DFT results

* clean Ru(0001) surface, (cyclopentadienyl)tris(dimethylamido)hafnium adsorbed on a full inhibitor layer of methanesulfonic acid (bound by MeSO3H → CH3SO3* + ½ H2; 5.7 per nm²), 1.57 nm² of surface per supercell: r2SCAN+rVV10 (remark: not checked against measurements) molecular adsorption energy (negative if bound) -0.77 eV
* methyl-terminated amorphous SiO₂ with residual OH (2.8 Si-CH₃ and 1.4 OH per nm²), a model of SiOCH, tricarbonyl(trimethylenemethane)ruthenium adsorbed on a full inhibitor layer of methanesulfonic acid (bound by MeSO3H + OH* → CH3SO3* + H2O; 0.7 per nm²), 1.45 nm² of surface per supercell: r2SCAN+rVV10 (remark: not checked against measurements; one patch of a glass that a learned potential made; the slab may have a lower form) molecular adsorption energy (negative if bound) -0.48 eV
* β-Si₃N₄(0001) surface terminated with 6.0 OH nm⁻² and 6.0 NH nm⁻², MoO2Cl2 adsorbed on a full inhibitor layer of (dimethylamino)trimethylsilane (bound by SiMe3(NMe2) + H* → SiC3H9* + C2H7N; 2.0 per nm²), less one molecule per cell,, 1.50 nm² of surface per supercell: optB88-vdW//r2SCAN+rVV10 (remark: not checked against measurements; the slab has a lower form) molecular adsorption energy (negative if bound) -0.77 eV
* clean TiN(100) surface, tetrakis(dimethylamido)hafnium adsorbed on a full inhibitor layer of butylphosphonic acid (bound by BuPO3H2 → PC4H10O3* + ½ H2; 5.6 per nm²), less one molecule per cell,, 1.78 nm² of surface per supercell: r2SCAN+rVV10 (remark: not checked against measurements) molecular adsorption energy (negative if bound) -0.59 eV
* clean W(110) surface, Hf(NO3)4 adsorbed on a full inhibitor layer of acetic acid (bound by AcOH → C2H3O2* + ½ H2; 7.4 per nm²), 1.48 nm² of surface per supercell: rev-vdW-DF2//r2SCAN+rVV10 (remark: not checked against measurements; its electronic state is in doubt; the adsorbed precursor is ionized, so this holds only at about one per cell) molecular adsorption energy (negative if bound) -0.89 eV
* clean Cu(111) surface, bis(ethylcyclopentadienyl)ruthenium adsorbed on a full inhibitor layer of 3-hexyne (bound by hexyne → C6H9* + ½ H2; 2.7 per nm²), 1.48 nm² of surface per supercell: rev-vdW-DF2//r2SCAN+rVV10 (remark: not checked against measurements) molecular adsorption energy (negative if bound) -0.56 eV
* a-HfO₂ slab with 6.7 surface OH per nm², MoCl5 adsorbed on a full inhibitor layer of butanethiol (bound by BuSH + OH* → C4H9S* + H2O; 3.3 per nm²), 1.19 nm² of surface per supercell: r2SCAN+rVV10 (remark: not checked against measurements; includes a rearrangement of the surface; one patch of a glass that a learned potential made) molecular adsorption energy (negative if bound) -1.63 eV
* amorphous MoO3 with 4.1 OH per nm² (a model of molybdenum's native oxide), tetrakis(ethylmethylamido)hafnium adsorbed, 1.46 nm² cell: optB88-vdW//r2SCAN+rVV10 (remark: not checked against measurements; an electron probably moves on adsorption; one patch of a glass that a learned potential made) molecular adsorption energy (negative if bound) -2.35 eV
* bare Mo(110), MoO2Cl2 adsorbed on a full inhibitor layer of hexafluoroacetylacetone (enol) (bound by Hhfac → C5HO2F6* + ½ H2; 2.6 per nm²), less one molecule per cell,, 1.54 nm² cell: rev-vdW-DF2//r2SCAN+rVV10 (remark: not checked against measurements) molecular adsorption energy (negative if bound) -3.32 eV
* amorphous Al2O3 with 7.2 OH per nm², tetrakis(dimethylamido)hafnium adsorbed on a full inhibitor layer of bis(dimethylamino)dimethylsilane (bound by SiMe2(NMe2)2 + H* → SiC4H12N* + C2H7N; 1.8 per nm²), less one molecule per cell,, 1.11 nm² cell: ωB97M-V//r2SCAN+rVV10 (remark: not checked against measurements; crowded by its periodic images; one patch of a glass that a learned potential made; the slab has a lower form) molecular adsorption energy (negative if bound) -1.60 eV
* bare C54-phase TiSi₂(001), 3-hexyne adsorbed, 1.57 nm² of surface per supercell: optB88-vdW//r2SCAN+rVV10 (remark: not checked against measurements; the adsorbed molecule has a nearly broken bond; the slab has a lower form) molecular adsorption energy (negative if bound) -2.72 eV
* a-Ta₂O₅ slab with 4.7 surface OH per nm², tetrakis(tert-butoxo)hafnium adsorbed, 1.27 nm² of surface per supercell: r2SCAN+rVV10 (remark: not checked against measurements; crowded by its periodic images; one patch of a glass that a learned potential made; the slab has a lower form) molecular adsorption energy (negative if bound) -2.42 eV
* Si(100)-(2×1) surface with one OH and one H per dimer and all OH groups aligned on one side of the row, HfCl4 adsorbed, 1.18 nm² of surface per supercell: optB88-vdW//r2SCAN+rVV10 (remark: not checked against measurements) molecular adsorption energy (negative if bound) -1.22 eV